[HSE06] wurtzite ZnO in P63mc, S on O's site next to a vacancy of O, charge +1, spin 1/2, about Cs symmetry, nucleus: Zn with 3 O at 1.91 to 1.94 Å, 3.51 Å from the atom with the most spin (remark: this charge is never the stable one; the isotropic part lacks core polarization): ⁶⁷Zn Fermi contact parameter a = 13.8 MHz, Zn-67 anisotropic HFCC A_dip (A∥ = A_iso + 2A_dip) = 2.42 MHz